Computed values

ordered Zr0.5Ti0.5Se0.5S1.5 (#38) / PBEsol / mean nearest-neighbour (NN) distance of selenium for a coordination number of 3: 2.572 Å
ordered In4Se1.25S1.75 (#6) / LDA / mean nearest-neighbour (NN) distance of selenium for a coordination number of 3: 2.701 Å / mean nearest-neighbour (NN) distance of sulfur for a coordination number of 3: 2.588 Å
WReS2Se2 (#6) / PBE+D3(BJ) / mean nearest-neighbour (NN) distance of selenium for a coordination number of 3: 2.537 Å
ordered NbMoSe0.5S2.5 (#6) / r2SCAN / mean nearest-neighbour (NN) distance of selenium for a coordination number of 3: 2.471 Å / mean nearest-neighbour (NN) distance of sulfur for a coordination number of 3: 2.486 Å
HgZnSnSeS3 (#1) / PBEsol / mean nearest-neighbour (NN) distance of selenium for a coordination number of 3: 2.544 Å
Sn2Ge2Se2STe (Pm) / rev-vdW-DF2 / mean nearest-neighbour (NN) distance of selenium for a coordination number of 3: 2.715 Å / mean nearest-neighbour (NN) distance of sulfur for a coordination number of 3: 2.580 Å
ordered MoS1.25Se0.75 (#6) / PBE+D3(BJ) / mean nearest-neighbour (NN) distance of selenium for a coordination number of 3: 2.520 Å
ordered GeS0.5Te0.375Se0.125 (#8) / rev-vdW-DF2 / mean nearest-neighbour (NN) distance of selenium for a coordination number of 3: 2.611 Å / mean nearest-neighbour (NN) distance of tellurium for a coordination number of 3: 2.781 Å
SnSeS (#74) / PBEsol / mean nearest-neighbour (NN) distance of selenium for a coordination number of 3: 2.702 Å
Cs2Y2Hg2Se3S3 (Cm) / r2SCAN / mean nearest-neighbour (NN) distance of selenium for a coordination number of 3: 2.805 Å / mean nearest-neighbour (NN) distance of sulfur for a coordination number of 3: 2.692 Å
In6Te4SeS (#8) / PBE+D3(BJ) / mean nearest-neighbour (NN) distance of selenium for a coordination number of 3: 2.747 Å / mean nearest-neighbour (NN) distance of tellurium for a coordination number of 3: 2.888 Å
ordered BiSbS1.5Te0.75Se0.75 (#6) / PBE+D3(BJ) / mean nearest-neighbour (NN) distance of selenium for a coordination number of 3: 2.958 Å / mean nearest-neighbour (NN) distance of tellurium for a coordination number of 3: 3.060 Å
ordered Sn0.5Ge0.5Se2 (#10) / PBE+D3(BJ) / mean nearest-neighbour (NN) distance of selenium for a coordination number of 3: 2.653 Å
PdTa2S4Se2 (#8) / PBE+D3(BJ) / mean nearest-neighbour (NN) distance of selenium for a coordination number of 3: 2.612 Å
ordered BiSbSe0.5S1.5Te (#6) / PBE+D3(BJ) / mean nearest-neighbour (NN) distance of selenium for a coordination number of 3: 2.861 Å / mean nearest-neighbour (NN) distance of sulfur for a coordination number of 3: 2.716 Å
ordered PdTe0.5Se0.5S (#4) / PBEsol / mean nearest-neighbour (NN) distance of selenium for a coordination number of 3: 2.408 Å / mean nearest-neighbour (NN) distance of tellurium for a coordination number of 3: 2.528 Å
As2Se2S (C2/m) / PBE+D3(BJ) / mean nearest-neighbour (NN) distance of selenium for a coordination number of 3: 2.632 Å / mean nearest-neighbour (NN) distance of sulfur for a coordination number of 3: 2.512 Å
HfPt2SeS4Te (#8) / r²SCAN+D3(BJ) / mean nearest-neighbour (NN) distance of selenium for a coordination number of 3: 2.518 Å / mean nearest-neighbour (NN) distance of sulfur for a coordination number of 3: 2.443 Å
Hf2ZrSSe5 (#8) / r²SCAN+D3(BJ) / mean nearest-neighbour (NN) distance of selenium for a coordination number of 3: 2.670 Å
ordered BiSbS1.5Te0.5Se (#6) / PBE+D3(BJ) / mean nearest-neighbour (NN) distance of selenium for a coordination number of 3: 2.932 Å / mean nearest-neighbour (NN) distance of tellurium for a coordination number of 3: 3.083 Å
Hf3P2SeS2 (Amm2) / PBE / mean nearest-neighbour (NN) distance of selenium for a coordination number of 3: 2.604 Å
Ga4Se3Te3 (Cm) / PBE+D3(BJ) / mean nearest-neighbour (NN) distance of selenium for a coordination number of 3: 2.625 Å
In6Te2Se3S (#8) / PBE+D3(BJ) / mean nearest-neighbour (NN) distance of selenium for a coordination number of 3: 2.725 Å / mean nearest-neighbour (NN) distance of tellurium for a coordination number of 3: 2.875 Å
ordered W0.75Mo0.25STe0.25Se0.75 (#6) / r²SCAN+D3(BJ) / mean nearest-neighbour (NN) distance of selenium for a coordination number of 3: 2.527 Å / mean nearest-neighbour (NN) distance of tellurium for a coordination number of 3: 2.704 Å
Hf3P2Se2S (Amm2) / PBE / mean nearest-neighbour (NN) distance of selenium for a coordination number of 3: 2.606 Å
Bi4Se3S3 (P2/m) / PBE+D3(BJ) / mean nearest-neighbour (NN) distance of selenium for a coordination number of 3: 2.909 Å / mean nearest-neighbour (NN) distance of sulfur for a coordination number of 3: 2.823 Å
ordered GaTe0.5Se0.25S0.25 (#8) / r²SCAN+D3(BJ) / mean nearest-neighbour (NN) distance of selenium for a coordination number of 3: 2.468 Å / mean nearest-neighbour (NN) distance of tellurium for a coordination number of 3: 2.638 Å
HfPt2Se5Te (#8) / r²SCAN+D3(BJ) / mean nearest-neighbour (NN) distance of selenium for a coordination number of 3: 2.560 Å
WSnTe2Se2 (P-1) / r2SCAN / mean nearest-neighbour (NN) distance of selenium for a coordination number of 3: 2.679 Å
ordered W0.75Mo0.25SSe (#6) / r²SCAN+D3(BJ) / mean nearest-neighbour (NN) distance of selenium for a coordination number of 3: 2.523 Å